Simulation summary

Lu2CdSe4 (space group Fd-3m)
functional: PBE
directionally averaged hole effective mass (harmonic mean): 0.289 m_e

Ba2O6SnTi (space group P4/mmm)
functional: PW91
remark: doubtful
directionally averaged hole effective mass (harmonic mean): 1.404 m_e